{"formula": "reaction Si(OH)3-SiH3 + HCl (Si-Si cleavage, aqueous, Si cluster model)", "case": "1 M pre-complexed etchant, +3 explicit H2O, direct reaction, no adduct formed", "xc": "DLPNO-CCSD(T)/CBS//B3LYP-D4 plus ωB97M-V/SMD solvation", "remark": "this method missed its lab check; the change with temperature is unreliable", "log10 k (Eyring, per bond, k in s⁻¹, 80 °C, 1 M preassociated etchant)": -7.6}
{"formula": "aqueous cleavage of the Si-O bond of Si(OH)2-O in the ring Si(OH)2O(Si(OH)2O)3 (a cluster model of SiO2) by water", "case": "+3 explicit H2O, pure H2O, associative", "xc": "ωB97M-V/C-PCM//B3LYP-D4", "remark": "this method missed its lab check; the change with temperature is unreliable", "log10 k (Eyring, per bond, k in s⁻¹, 80 °C, pure water)": -0.9, "log10 k (Eyring, per bond, k in s⁻¹, 160 °C, pure water)": -0.2}
{"formula": "cleavage of the Ga–P bond by HF in water for the Ga(OH)2(H2O)-PH2 cluster model of GaP", "case": "1 further explicit water, etchant at 1 mol/L, a path on which the metal first binds the new group", "xc": "r²SCAN-D4/SMD//B3LYP-D4", "remark": "this method missed its lab check; the change with temperature is unreliable; the metal has fewer neighbors than in many solids, so may react far more easily than its film; the metal may hold too few waters; ωB97M-V's barriers on metals are below measured ones", "log10 of the reaction rate per bond in 1/s from the Eyring equation at 80 °C with 1 M etchant": 4.8}
{"formula": "reaction of F⁻ with the Si(SiH3)3–Cl cluster model of halogen-etched Si that breaks the Si–Cl bond in water", "case": "no further explicit waters, etchant at 1 mol/L, direct path with no adduct", "xc": "ωB97M-V/C-PCM//B3LYP-D4", "remark": "this method missed its lab check; the change with temperature is unreliable; rough, as its top isn't a saddle; with so few waters the separated reactants lie too high, so the etchant seems too reactive", "log10 of the reaction rate per bond in 1/s from the Eyring equation at 80 °C with 1 M etchant": 9.2}
{"formula": "aqueous oxidation of the Si-H bond of Si(NH2)3-H (a cluster model of hydrogen-rich nitride or polysilazane) by H2O2", "case": "with 3 extra water molecules treated explicitly, 1 mol L⁻¹ etchant, oxidation via a multistep mechanism", "xc": "ωB97M-V/C-PCM//B3LYP-D4", "remark": "this method missed its lab check; the change with temperature is unreliable; probably overstates the barrier, as another protonated group would leave first", "log10 of the reaction rate per bond in 1/s from the Eyring equation at 80 °C with 1 M etchant": 1.8}
{"formula": "Si–O bond cleavage in Si(OH)3-OSi(OH)3 (a cluster model of SiO2) by OH⁻ in aqueous solution", "case": "2 extra explicit H2O, [etchant] = 1 M, associative pathway", "xc": "ωB97M-V/C-PCM//B3LYP-D4", "remark": "this method missed its lab check; the change with temperature is unreliable", "log10 of the reaction rate per bond in 1/s from the Eyring equation at 80 °C with 1 M etchant": 6.1}
{"formula": "aqueous cleavage of the Ga-O bond of Ga(OH)2(H2O)-OIn(OH)2(H2O) (a cluster model of an oxide of In, Ga, Zn or Sn, such as IGZO or ITO) by H2O2 (keeping its O-O bond)", "case": "3 additional explicit water molecules, 1 M etchant, pathway in which the metal first binds the incoming group", "xc": "r²SCAN-D4/SMD//B3LYP-D4", "remark": "this method missed its lab check; the change with temperature is unreliable; the metal has fewer neighbors than in many solids, so may react far more easily than its film; the metal may hold too few waters; ωB97M-V's barriers on metals are below measured ones; forms with a further bridge, which can be much lower, were left out", "log10 of the reaction rate per bond in 1/s from the Eyring equation at 80 °C with 1 M etchant": 7.7}
{"formula": "the aqueous cleavage of the Si-N bond of SiH-NH at a corner of the cage Si4(NH)6, whose other corners bear H (a cluster model of silicon nitride) by water", "case": "3 further explicit waters, in pure water, associative path", "xc": "PBE0-D3(BJ)/SMD//B3LYP-D4", "remark": "this method missed its lab check; the change with temperature is unreliable; ωB97M-V's Si-N barriers are far below those from measured etch rates", "log10 k (Eyring, per bond, k in s⁻¹, 80 °C, pure water)": 0.3, "log10 k (Eyring, per bond, k in s⁻¹, 160 °C, pure water)": 1.1}
{"formula": "aqueous cleavage of the Si-Si bond of SiH3-SiH3 (a cluster model of silicon) by acid hydrolysis with H3O⁺", "case": "3 extra explicit H2O, [etchant] = 1 M, direct route, no adduct", "xc": "LC-ωPBE-D3(BJ)/SMD//B3LYP-D4", "remark": "this method missed its lab check; the change with temperature is unreliable; probably too high, as the hydronium must stay beside the bond", "log10 of the reaction rate per bond in 1/s from the Eyring equation at 80 °C with 1 M etchant": -15.3, "log10 of the reaction rate per bond in 1/s from the Eyring equation at 160 °C with 1 M etchant": -11.7}
{"formula": "the aqueous cleavage of the Zn-O bond of Zn(OH)(H2O)2-OIn(OH)2(H2O) (a cluster model of an oxide of In, Ga, Zn or Sn, such as IGZO or ITO) by HF", "case": "3 further explicit waters, etchant at 1 mol/L, a path on which the metal first binds the new group", "xc": "r²SCAN-D4/SMD//B3LYP-D4", "remark": "this method missed its lab check; the change with temperature is unreliable; the metal has fewer neighbors than in many solids, so may react far more easily than its film; the metal may hold too few waters; ωB97M-V's barriers on metals are below measured ones; forms with a further bridge, which can be much lower, were left out", "log10 of the reaction rate per bond in 1/s from the Eyring equation at 80 °C with 1 M etchant": 7.6}
{"formula": "aqueous oxidation of the Si-H bond of SiH(SiH3)2-H (a cluster model of silicon) by H2O2 with HCl", "case": "microsolvated by 3 additional waters, 1 M etchant with its components preassociated, oxidation in a single step", "xc": "r²SCAN-D4/SMD//B3LYP-D4", "remark": "this method missed its lab check; the change with temperature is unreliable", "log10 k (Eyring, per bond, k in s⁻¹, 80 °C, 1 M preassociated etchant)": -1.2}
{"formula": "aqueous cleavage of the Si-O bond of Si(CH=CH2)(OH)2-OSiH3 (a cluster model of a low-k film or a silane's monolayer) by HF2⁻", "case": "3 extra explicit H2O, [etchant] = 1 M, associative pathway", "xc": "ωB97M-V/C-PCM//B3LYP-D4", "remark": "this method missed its lab check; the change with temperature is unreliable", "log10 of the reaction rate per bond in 1/s from the Eyring equation at 80 °C with 1 M etchant": 3.0}
{"formula": "aqueous cleavage of the Si-Si bond of SiH2(OH)-SiH2CH3 (a cluster model of carbon-doped silicon) by water", "case": "direct mechanism in pure water, no adduct, 3 extra explicit H2O", "xc": "r²SCAN-D4/SMD//B3LYP-D4", "remark": "this method missed its lab check; the change with temperature is unreliable", "log10 k (Eyring, per bond, k in s⁻¹, 80 °C, pure water)": -7.1, "log10 k (Eyring, per bond, k in s⁻¹, 160 °C, pure water)": -4.8}
{"formula": "Si–H bond cleavage by H2O in the Si(GeH3)(SiH3)(OH)–H cluster model of SiGe in aqueous solution", "case": "direct mechanism in pure water, no adduct, 3 extra explicit H2O", "xc": "LC-ωPBE-D3(BJ)/SMD//B3LYP-D4", "remark": "this method missed its lab check; the change with temperature is unreliable", "log10 k (Eyring, per bond, k in s⁻¹, 80 °C, pure water)": -4.3, "log10 k (Eyring, per bond, k in s⁻¹, 160 °C, pure water)": -2.7}
{"formula": "aqueous oxidation of the Si-H bond of Si-H at a corner of a ten-atom cage cut from silicon and capped with H, as on a (111) face (a cluster model of silicon) by HO2⁻", "case": "with 3 extra water molecules treated explicitly, 1 mol L⁻¹ etchant, oxidation via a multistep mechanism", "xc": "PBE0-D3(BJ)/SMD//B3LYP-D4", "remark": "this method missed its lab check; the change with temperature is unreliable", "log10 of the reaction rate per bond in 1/s from the Eyring equation at 80 °C with 1 M etchant": 0.7}
{"formula": "Si–Sn bond cleavage in Si(OH)3-SnH3 (a cluster model of SiGeSn) by HF2⁻ in aqueous solution", "case": "3 extra explicit H2O, [etchant] = 1 M, associative pathway", "xc": "LC-ωPBE-D3(BJ)/SMD//B3LYP-D4", "remark": "this method missed its lab check; the change with temperature is unreliable", "log10 of the reaction rate per bond in 1/s from the Eyring equation at 80 °C with 1 M etchant": 4.0}
{"formula": "aqueous cleavage of the Ga-O bond of Ga(OH)2(H2O)-OZn(OH)(H2O)2 (a cluster model of an oxide of In, Ga, Zn or Sn, such as IGZO or ITO) by OH⁻", "case": "3 additional explicit water molecules, 1 M etchant, hydrolysis", "xc": "r²SCAN-D4/SMD//B3LYP-D4", "remark": "this method missed its lab check; the change with temperature is unreliable; the metal has fewer neighbors than in many solids, so may react far more easily than its film; the metal may hold too few waters; ωB97M-V's barriers on metals are below measured ones; forms with a further bridge, which can be much lower, were left out", "log10 of the reaction rate per bond in 1/s from the Eyring equation at 80 °C with 1 M etchant": 7.4}
{"formula": "wet chemical oxidation of the Ga-P bond in GaP (cluster model Ga(OH)2(H2O)-PH2) by aqueous Cl2", "case": "with 3 extra water molecules treated explicitly, 1 mol L⁻¹ etchant, oxidation via a multistep mechanism", "xc": "ωB97M-V/C-PCM//B3LYP-D4", "remark": "this method missed its lab check; the change with temperature is unreliable; rough, as its top isn't a saddle; the metal has fewer neighbors than in many solids, so may react far more easily than its film; the metal may hold too few waters; ωB97M-V's barriers on metals are below measured ones", "log10 of the reaction rate per bond in 1/s from the Eyring equation at 80 °C with 1 M etchant": 11.1}
{"formula": "the aqueous oxidation of the Ge-S bond of GeH2(OH)-SGeH3 (a cluster model of GeS2) by Br2", "case": "3 further explicit waters, etchant at 1 mol/L, multistep oxidation", "xc": "ωB97M-V/C-PCM//B3LYP-D4", "remark": "this method missed its lab check; the change with temperature is unreliable; the vibrations don't confirm a saddle; B3LYP-D4 and ωB97M-V disagree, so the saddle may be misplaced", "log10 of the reaction rate per bond in 1/s from the Eyring equation at 80 °C with 1 M etchant": 5.2}
{"formula": "the aqueous cleavage of the Si-N bond of Si(OH)3-NH2 (a cluster model of silicon nitride) by OH⁻", "case": "1 further explicit water, etchant at 1 mol/L, associative path", "xc": "LC-ωPBE-D3(BJ)/SMD//B3LYP-D4", "remark": "this method missed its lab check; the change with temperature is unreliable; with so few waters the separated reactants lie too high, so the etchant seems too reactive; ωB97M-V's Si-N barriers are far below those from measured etch rates", "log10 of the reaction rate per bond in 1/s from the Eyring equation at 80 °C with 1 M etchant": 5.4}
{"formula": "Mo–O scission in MoO3 by NH2OH(aq) (attacking atom: O, cluster model: MoO2(OH)-OMoO2OH)", "case": "3 additional explicit water molecules, 1 M etchant, pathway in which the metal first binds the incoming group", "xc": "r²SCAN-D4/SMD//B3LYP-D4", "remark": "this method missed its lab check; the change with temperature is unreliable; rough, as its top isn't a saddle; the metal has fewer neighbors than in many solids, so may react far more easily than its film; the metal may hold too few waters; ωB97M-V's barriers on metals are below measured ones; forms with a further bridge, which can be much lower, were left out", "log10 of the reaction rate per bond in 1/s from the Eyring equation at 80 °C with 1 M etchant": 5.9}
{"formula": "aqueous cleavage of the B-O bond of [B(OH)3-OSiH3]⁻ (a cluster model of borosilicate glass) by acid hydrolysis with H3O⁺", "case": "3 extra explicit H2O, [etchant] = 1 M, dissociative mechanism", "xc": "PBE0-D3(BJ)/SMD//B3LYP-D4", "remark": "this method missed its lab check; the change with temperature is unreliable", "log10 of the reaction rate per bond in 1/s from the Eyring equation at 80 °C with 1 M etchant": 7.4, "log10 of the reaction rate per bond in 1/s from the Eyring equation at 160 °C with 1 M etchant": 8.4}
{"formula": "aqueous cleavage of the B-N bond of B(NH2)(OH)-NHB(NH2)2 (a cluster model of boron nitride) by OH⁻", "case": "3 extra explicit H2O, [etchant] = 1 M, associative pathway", "xc": "LC-ωPBE-D3(BJ)/SMD//B3LYP-D4", "remark": "this method missed its lab check; the change with temperature is unreliable", "log10 of the reaction rate per bond in 1/s from the Eyring equation at 80 °C with 1 M etchant": -2.3}
{"formula": "cleavage of the Ge–O bond by HCl in water for the Ge(OGeH3)(OH)2-OGeH3 cluster model of GeO2", "case": "extra explicit H2O: 3, etchant: 1 mol/L, preassociated, mechanism: associative", "xc": "LC-ωPBE-D3(BJ)/SMD//B3LYP-D4", "remark": "this method missed its lab check; the change with temperature is unreliable", "log10 k (Eyring, per bond, k in s⁻¹, 80 °C, 1 M preassociated etchant)": 7.7}
{"formula": "H3PO4-assisted hydrolysis of the Si–N bond of Si(OH)2-NH in the Si(OH)2NH(SiH2NH) ring (a silicon nitride cluster model) in aqueous solution", "case": "3 extra explicit H2O, [etchant] = 1 M, associative pathway", "xc": "PBE0-D3(BJ)/SMD//B3LYP-D4", "remark": "this method missed its lab check; the change with temperature is unreliable; ωB97M-V's Si-N barriers are far below those from measured etch rates", "log10 of the reaction rate per bond in 1/s from the Eyring equation at 80 °C with 1 M etchant": 9.7, "log10 of the reaction rate per bond in 1/s from the Eyring equation at 160 °C with 1 M etchant": 8.5}
{"formula": "the aqueous cleavage of the Si-O bond of Si(OH)3-OCH3 (a cluster model of deposited SiO2) by water", "case": "3 further explicit waters, in pure water, associative path", "xc": "LC-ωPBE-D3(BJ)/SMD//B3LYP-D4", "remark": "this method missed its lab check; the change with temperature is unreliable", "log10 k (Eyring, per bond, k in s⁻¹, 80 °C, pure water)": -1.6, "log10 k (Eyring, per bond, k in s⁻¹, 160 °C, pure water)": -0.7}
{"formula": "reaction with liquid water that breaks the Ge–N bond in a Ge(OH)3-NHGe(OH)3 cluster representing the oxidized surface of germanium nitride", "case": "+3 explicit H2O, pure H2O, associative", "xc": "ωB97M-V/C-PCM//B3LYP-D4", "remark": "this method missed its lab check; the change with temperature is unreliable", "log10 k (Eyring, per bond, k in s⁻¹, 80 °C, pure water)": 0.9, "log10 k (Eyring, per bond, k in s⁻¹, 160 °C, pure water)": 1.1}
{"formula": "Si-Si scission by OH⁻(aq) (Si model cluster: SiH2(OH)-SiH2OH)", "case": "3 extra explicit H2O, [etchant] = 1 M, associative pathway", "xc": "DLPNO-CCSD(T)/CBS//B3LYP-D4 plus ωB97M-V/SMD solvation", "remark": "this method missed its lab check; the change with temperature is unreliable", "log10 of the reaction rate per bond in 1/s from the Eyring equation at 80 °C with 1 M etchant": 4.9}
{"formula": "cleavage of the Si–O bond by H2SO4 in water for the SiF3-OSiH3 cluster model of SiO2", "case": "extra explicit H2O: 3, etchant: 1 mol/L, preassociated, mechanism: associative", "xc": "ωB97M-V/C-PCM//B3LYP-D4", "remark": "this method missed its lab check; the change with temperature is unreliable", "log10 k (Eyring, per bond, k in s⁻¹, 80 °C, 1 M preassociated etchant)": 1.4, "log10 k (Eyring, per bond, k in s⁻¹, 160 °C, 1 M preassociated etchant)": 1.8}
{"formula": "Si-Si scission by HF2⁻(aq) (Si model cluster: SiH2(OH)-SiH(SiH3)2)", "case": "3 extra explicit H2O, [etchant] = 1 M, associative pathway", "xc": "LC-ωPBE-D3(BJ)/SMD//B3LYP-D4", "remark": "this method missed its lab check; the change with temperature is unreliable", "log10 of the reaction rate per bond in 1/s from the Eyring equation at 80 °C with 1 M etchant": 1.6}
{"formula": "Si–Si bond cleavage by water in the Si cluster model SiH2(OH)-SiF3 in the aqueous phase", "case": "+3 explicit H2O, pure H2O, associative", "xc": "DLPNO-CCSD(T)/CBS//B3LYP-D4 plus ωB97M-V/SMD solvation", "remark": "this method missed its lab check; the change with temperature is unreliable", "log10 k (Eyring, per bond, k in s⁻¹, 80 °C, pure water)": 1.4, "log10 k (Eyring, per bond, k in s⁻¹, 160 °C, pure water)": 2.0}
{"formula": "Si–O bond rupture on acid hydrolysis of Si(OH)F2-OH with H3O⁺ in aqueous medium", "case": "3 extra explicit H2O, [etchant] = 1 M, associative pathway", "xc": "LC-ωPBE-D3(BJ)/SMD//B3LYP-D4", "remark": "this method missed its lab check; the change with temperature is unreliable; probably too high, as the hydronium must stay beside the bond", "log10 of the reaction rate per bond in 1/s from the Eyring equation at 80 °C with 1 M etchant": 1.7, "log10 of the reaction rate per bond in 1/s from the Eyring equation at 160 °C with 1 M etchant": 1.9}